DFT results

* Pd$_3$TeSe$_5$ (R3, rhombohedral): GGA-PBEsol formation enthalpy -0.3 eV per atom
* KCrOsO$_6$ (P312, trigonal): r²SCAN cell parameter a 5.119 Å, cell parameter along the c axis 5.841 Å, crystal density 4.726 g/cc, average nearest-neighbour interatomic distance 1.976 Å
* Ti3NbSi2 (Cmcm): r²SCAN DOS near E$_F$ (about ±0.4 eV) 0.549 states/eV per atom
* BaPb$_2$Te$_3$ (P$\bar{3}$m1, trigonal), +1% biaxial strain in the (0001) plane, other dimensions held: rMS-RPBEl calculated direct gap E$_g$,dir 1.387 eV
* Ti$_3$NiS$_6$ (R$\bar{3}$, rhombohedral), -0.8% biaxial strain in the (0001) plane: PBEsol+DMFT largest long-lived d-shell local moment in the paramagnetic state 0.311 μ_B, highest instantaneous on-site magnetic moment of the d electrons 1.504 μ_B, quasiparticle mass enhancement 1.439
* Ta3WAl12 (Immm), +1% biaxial strain in the (001) plane: GGA-PBEsol DOS near E$_F$ (about ±0.4 eV) 0.294 states/eV per atom, strain energy per atom 3.305 meV atom⁻¹, mean in-plane stress σ$_∥$ (positive = tensile) 3.397 GPa
* C5H3IN2O2 (P1), at 4 GPa: HSE06+D3 calculated band gap E$_g$ 2.2 eV
* Cd$_2$GeSiP$_4$ (I$\bar{4}$, tetragonal): r²SCAN crystal density 4.272 g/cc, average nearest-neighbour interatomic distance 2.342 Å, cell parameter a 5.728 Å, cell parameter along the c axis 10.65 Å, average distance from the Cd site to its 4 nearest neighbors 2.568 Å
* AuPt₂Te₆ (P3̄1m): PET-OMat-S (machine-learned potential) isotropic shear modulus μ (Hill approximation) 27.51 GPa, Young's modulus (Voigt–Reuss–Hill average) 70.37 GPa, elastic stiffness coefficient c$_{11}$ 114.8 GPa, elastic stiffness coefficient c$_{12}$ 40.16 GPa, elastic stiffness coefficient c$_{13}$ 36.40 GPa, elastic stiffness coefficient c$_{33}$ 55.21 GPa
* Pd$_5$ZnBi (P4/mmm, tetragonal), +1% biaxial strain in the (001) plane: r²SCAN volume per atom 17 Å^3/atom
* TiNi$_2$Si$_6$ (P$\bar{3}$m1, trigonal): HSE calculated band gap E$_g$ 0.0 eV
* Ti$_3$Ru (Fm$\bar{3}$m, cubic): PET-OMat-S (machine-learned potential) volume per atom 16 Å^3/atom
* RbFeO$_6$I (P312, trigonal): r²SCAN magnetization M 0.2 μ_B/atom
* Ta3NbRu4 (I4/mmm), +1.6% uniaxial strain along [110]: WC DOS near E$_F$ (about ±0.2 eV) 0.868 states/eV per atom
* C$_5$H$_{12}$O$_4$ (I$\bar{4}$, tetragonal), at 6 GPa: rVV10 calculated direct gap E$_g$,dir 5.312 eV
* LiVSe$_2$ (R3m, rhombohedral), -0.75% biaxial strain in the (0001) plane: HSE volume per atom 16 Å^3/atom